Calculated properties

* germanium [Fd-3m], periodically ordered alloy containing 1 P_Ge per 16 Ge lattice sites, cell formula Ge₁₅P, SG F-43m, charge 0, shear plane (111), shear direction [11-2], other σ_ij = 0: DFT-r2SCAN shear stress (true) at 1.4% applied shear strain 0.38 GPa, shear stress (true) at 3.5% applied shear strain 0.89 GPa, shear stress (true) at 7% applied shear strain 1.65 GPa, shear stress (true) at 10.5% applied shear strain 2.50 GPa, shear stress (true) at 14% applied shear strain 3.31 GPa, shear stress (true) at 17.5% applied shear strain 4.12 GPa
* inward diffusion of F at the Si-terminated hexagonal MoSi2(10-11) surface, the most weakly bound atom of an adsorbed layer of 5.6 F atoms/nm² (4 per cell), with the others left on the surface, from its most stable site on the surface to that up to 2.15 Å deep: BEEF-vdW + harmonic transition-state theory on rescaled rev-vdW-DF2 geometries and vibrations (remark: not checked against measurements; rough, as the saddle is mainly a motion of other atoms; the saddle leads to a state with another adatom moved) log10 of the rate coefficient in 1/s at 200 °C -42.5, log10 of the rate coefficient in 1/s at 300 °C -32.9, log10 of the rate coefficient in 1/s at 400 °C -26.2
* gaseous AlCl(NiPr2), name: chloro(diisopropylamido)aluminium: G0W0@ωB97X-D3(BJ)//ωB97X-D3(BJ) (remark: not checked against measurements) IE of occupied level 13, numbered from the top with degenerate levels merged 14.8 eV, IE of occupied level 14, numbered from the top with degenerate levels merged 15.0 eV, IE of occupied level 15, numbered from the top with degenerate levels merged 15.7 eV, IE of occupied level 16, numbered from the top with degenerate levels merged 16.6 eV, IE of occupied level 17, numbered from the top with degenerate levels merged 18.3 eV, IE of occupied level 18, numbered from the top with degenerate levels merged 19.9 eV
* surface-hydroxylated m-ZrO₂(-111) (4.5 OH_br/nm²), N atom (bonded to H, N and C; donating an H bond to O) of intact adsorbed benzotriazole, θ = 0.75 nm⁻²: r²SCAN ΔSCF on r²SCAN+rVV10 geometries (remark: not checked against measurements; at best metastable, as a reacted form is lower; a bond of the surface opens) core-level N 1s binding-energy shift (relative to N bonded to H, C and N in gaseous benzotriazole) -1.52 eV, initial-state part of the N 1s shift (relative to N bonded to H, C and N in gaseous benzotriazole) -0.18 eV, final-state (screening) part of the N 1s shift (relative to N bonded to H, C and N in gaseous benzotriazole) -1.34 eV
* glassy SiO_x at x = 1.5 (Si₄₄O₆₆ structural model), reaction Si-O + H2 → Si-H + H-O of one molecule with one Si-O bond, at one 1.66 Å bond picked for a low transition state, with the attacked Si bonded to 3 O and 1 Si, and the leaving O to 2 Si at an angle of 121° to the bond, with the molecule beside it, before it reacts: r²SCAN+rVV10 (remark: the glass is a bond-switching model) Bader charge on Si at the site of attack 2.30 e, AIM charge on the departing oxygen atom -1.63 e, AIM charge on the attacking hydrogen atom from the reactant molecule -0.02 e, Bader charge of the transferred hydrogen 0.02 e
* amorphous gallium-zinc oxide (1:1 Ga:Zn), O atom (bonded to 1 Ga and 3 Zn; 3.11 Å from the defect) at an O vacancy (charge 0; the missing O was bonded to 1 Ga and 3 Zn; nearest metals Zn at 1.4 Å, Zn at 1.8 Å, Zn at 2.1 Å, Ga at 2.2 Å and Ga at 3.5 Å): DFT-r2SCAN (remark: such values missed their lab check; a learned potential made the glass) NQCC C_Q for ¹⁷O -3.11 MHz, EFG tensor asymmetry 0.52
* molybdenum interstitial in amorphous Al₂SiO₅, average of the lowest-energy sites of the cells: DFT-r2SCAN (remark: not checked against measurements; a learned potential made the glass) (3+/2+) level relative to the valence band maximum 1.28 eV, (2+/0) level relative to the valence band maximum 2.83 eV
* aqueous oxidation of the Si-Si bond of Si(BH3⁻)(SiH3)(OH)-SiH3 (a cluster model of silicon with boron) by H2O2, 3 addl. explicit H2O, 1 M etchant, alt. path (not lowest found), stepwise oxidation: PBE0-D3(BJ)/SMD//B3LYP-D4 (remark: this method missed its lab check) ΔG‡ at 25 °C (maximum rise in G from the reactants or any prior minimum) 130.5 kJ/mol
* α-quartz SiO2 [P3221], Mg on Si's site next to a vacancy of O, net spin 0 μB at charge +2 and 1 μB at charge +1, in a metastable form at charge +1: DFT-r2SCAN (remark: it has rearranged away from the named sites; an unsure charge correction; one vibration describes it poorly; from an extrapolated curve; such values missed their lab check) dimensionless Huang–Rhys coupling constant S for the defect relaxing in charge state +2 from its charge +1 geometry 53
* bare Ti(0001) surface, ordered monolayer of the carboxylic acid C9H18O2 (R-COOH → RCOO* + ½ H2, R = octyl), 5.39 molecules/nm², 2 per cell: BEEF-vdW on rev-vdW-DF2 geometries (remark: not checked against measurements; r2SCAN+rVV10's magnetism here may be an artefact; a carboxylate has bent over, and binds through its carbon too; without spin, though the layer may be magnetic) energy change per molecule on reaction of the gas with the uncoated surface (negative if energy is released) -4.26 eV
* wet-etch step in which H₃PO₄ in water breaks the Zr-O bond of the ZrO₂ cluster model Zr(OH)₃-OZr(OH)₃, pathway other than the lowest located, new ligand first coordinates at the metal center, 2 additional waters treated explicitly, 1 molar etchant: PBE0-D3(BJ)/SMD//B3LYP-D4 (remark: this method missed its lab check; the metal has fewer neighbors than in many solids, so may react far more easily than its film; the metal may hold too few waters; ωB97M-V's barriers on metals are below measured ones; forms with a further bridge, which can be much lower, were left out) ΔG‡ at 25 °C (maximum rise in G from the reactants or any prior minimum) 48.3 kJ/mol
* elementary step SiHI₃* → SiHI₂* + I* at the Co/Si-terminated (110) surface of CoSi₂: harmonic transition-state theory on RPBE//rev-vdW-DF2 (remark: an earlier saddle may be higher; it probably has a faster way to split; no saddle, and the path may rise further) log10 of the reverse rate coefficient in s⁻¹ per surface site at 300 °C, for unit coverages of the reacting species -0.4, base-10 logarithm of the reactive sticking coefficient at 300 °C -9.4
* near-interface Ga vacancy, HfO₂ on (0001) GaN, 4.2 Å into the GaN from interface 2, the N face, (000-1), of GaN against HfO2, at a site bonded to 4 N, Fermi level at the VBM of GaN, against α-Ga: DFT-HSE06 (remark: one site in one model; the defect moves or rebonds away from this site; a hybrid's energy for a metal is a doubtful reference; not checked against measurements) defect formation energy E_f for q = +2 5.34 eV, defect formation energy E_f for q = +1 6.82 eV
* the aqueous cleavage of the W-N bond of WO2(OH)-NHWO2OH (a cluster model of the oxidised surface of a nitride of W) by OH⁻, 3 further explicit waters, etchant at 1 mol/L, hydrolysis: ωB97M-V/SMD//B3LYP-D4 (remark: this method missed its lab check; the change with temperature is unreliable; the metal has fewer neighbors than in many solids, so may react far more easily than its film; the metal may hold too few waters; ωB97M-V's barriers on metals are below measured ones; forms with a further bridge, which can be much lower, were left out) ΔG‡ at 80 °C (maximum rise in G from the reactants or any prior minimum) 14.6 kJ/mol, log10(k_Eyring/s⁻¹) per bond at 80 °C with 1 mol/L etchant 10.7
* atomic O coadsorbed with 2.8 preadsorbed CH₂CHCH₂ per nm² on Rh(211), 1.07 nm² surface supercell: rev-vdW-DF2 (remark: the layer rearranges into a higher form than its reference, and a lower one may exist) q_Bader(ads) -0.76 e, change in work function due to adsorption 0.20 eV, highest-frequency harmonic mode of the adsorbate 535 cm^-1
* surface reaction SiH₂I* → SiH₂* + I* over ZrSi₂(021), Si-terminated, axes c < a < b: rev-vdW-DF2 Si–I distance in the transition state, breaking bond 3.25 Å, ν‡ (magnitude of the imaginary frequency, fixed slab) 94 cm^-1, net Bader charge of the adsorbate at the transition state -0.77 e, ZPE(TS) − ZPE(reactant state) -0.06 eV
* V_N–2H complex near the interface of Si₃N₄ on the polar GaN faces, 1.4 Å deep in GaN, interface 1, Ga-face (0001) GaN/Si₃N₄: DFT-r2SCAN (remark: one site in one model; the passivant doesn't stay bonded at the defect; its depth differs with its charge; not checked against measurements) binding energy (positive if bound) relative to 2 separate atoms of interstitial H 4.9 Å into the GaN (Fermi level at the VBM of GaN) 0.87 eV, binding energy (positive if bound) relative to 2 separate atoms of interstitial H 4.9 Å into the GaN (Fermi level at mid-gap of GaN) 0.87 eV
* a bilayer of GaSe-type GaInS2 (S-Ga-In-S from the bottom) on ZrS2 in AbC AccA stacking, sites lettered from the bottom, anions in capitals, strained to a common lattice: rev-vdW-DF2 (remark: not checked against measurements) vertical distance between the nearest atomic planes of adjacent layers 3.013 Å, electrostatic potential offset between vacuum plateaus (top minus bottom) -356.4 mV, interlayer shear frequency ω_S in the rigid-layer model 17.2 cm^-1, LB mode frequency (rigid-layer approximation) 35.2 cm^-1
* rutile tin dioxide [P4₂/mnm], interstitial copper (Cuᵢ), defect charge +2, spin moment 1 μ_B, n_def = 1×10²⁰ cm⁻³, scattering by free carriers excluded, direction-averaged: r²SCAN + T-matrix and Boltzmann transport (remark: this method missed its lab check on dopants that give free carriers; the defect's scattering is probably a little low; leaves out scattering by the defect's spin or reorientation) k_L (T = 300 K, boundary scattering length 20 nm) 9.26 W/(m K), k_L (T = 300 K, boundary scattering length 100 nm) 15.3 W/(m K), k_L (T = 300 K, boundary scattering length 1000 nm) 22.8 W/(m K)
* hexagonal gallium nitride, manganese–vacancy complex (Mn_Ga–V_N), spin state with total moment 5 μB for defect charge 0 and 4 μB for defect charge -1: DFT-HSE06 (remark: such energies were too low in their lab check) vertical photoionisation energy for electron release from charge state -1 0.86 eV, E_em for hole capture at q = -1 (vertical, if radiative) 2.35 eV
* a-InGaZnO₄ surface at a coverage of 6.9 OH/nm², band of the antisymmetric deformation of CH3 bonded to C (mixed with the scissor of CH2 bonded to C and N; 4 modes per cell) at the reacting site before the step O-H* + O-SiH2(NEt2)* → (O)2SiH2* + HNEt2 (earlier: SiH2(NEt2)2 binds at O-H and loses NEt2 as HNEt2), 1.2 nm² supercell: r²SCAN+rVV10 (remark: not checked against measurements; one small patch, and a learned potential made the glass) IR intensity per cell with the field normal to the surface 7.1 km/mol
* ordered Ga₀.₅Al₀.₅Sb [P-4m2], interstitial chlorine (Clᵢ), ordered alloy: DD-RSH-CAM d_min(Cl–Al), q = +1 2.22 Å, d_min(Cl–Al), q = -1 2.40 Å
* an In vacancy near the interface of pseudomorphic In0.5Ga0.5As on InP(001), 6.7 Å into the InP from interface 1, at a site bonded to 4 P: DFT-HSE06 (remark: one site in one model; one charge is only metastable; the defect moves or rebonds away from this site; this method missed its lab check) ε(+2/+1) − E_VBM, InP -0.03 eV, conduction band minimum of InP minus the (+2/+1) charge transition level 1.35 eV, ε(+1/0) − E_VBM, In₀.₅Ga₀.₅As 0.84 eV, conduction band minimum of In₀.₅Ga₀.₅As minus the (+1/0) charge transition level -0.32 eV, ε(+1/0) − E_VBM, InP 1.30 eV, conduction band minimum of InP minus the (+1/0) charge transition level 0.02 eV
* ferroelectric orthorhombic hafnium oxide, substitutional tungsten on the hafnium site (W_Hf), -2 charge state, S = 1, near-C1 symmetry: DD-PBE0 on HSE06 geometries (remark: this charge is never the stable one; the electron may be partly the host's own) sum of Hf atomic spin populations 0.05 electrons, sum of O atomic spin populations 0.41 electrons, sum of W atomic spin populations 1.54 electrons